r2SCAN gives a (110) slab of MoSi2-type Au2Al (outermost layer Au2Al, subsurface Au2Al) a mean of the two principal surface stresses (tension positive) of 3.9 N/m.